DFT results

1. manganese diiodide, atomically thin sheet: PBEsol harmonic mean of the directional hole effective masses 0.560 m0, highest spin magnetic moment among all atomic sites 4.295 Bohr magnetons
2. GaScN2 (P-4m2, tetragonal), +4.5% axial strain in the [100] direction: GLLB-SC harmonic mean of the directional hole effective masses 1.418 m0
3. CdCsI2Br (C2, monoclinic): LDA (remark: doubtful) harmonic mean of the directional hole effective masses 1.328 m0
4. AlGa2ScO6 (Cm, monoclinic), biaxial ε∥ = -0.75%, (100) plane: PBE (remark: doubtful) harmonic mean of the directional hole effective masses 2.356 m0
5. PtHfS4 (C2/m, monoclinic): LDA (remark: doubtful: the gap is so narrow that the bands may be inverted) harmonic mean of the directional hole effective masses 0.931 m0
6. InGa2AlO6 (Cm), at 6 GPa: r²SCAN (remark: doubtful) harmonic mean of the directional hole effective masses 2.333 m0
7. SnZnCdO4 (Pmc21, orthorhombic), at 4 GPa: PBE (remark: doubtful) harmonic mean of the directional hole effective masses 2.330 m0
8. magnesium antimonate (P42/mnm, tetragonal): PBEsol harmonic mean of the directional hole effective masses 1.452 m0